DFT results

Compound; Space group; Method; Density of states within about 0.2 eV of the Fermi energy [states/eV per atom]
NbW2Se4Te2; P3m1; r2SCAN+rVV10; 0.501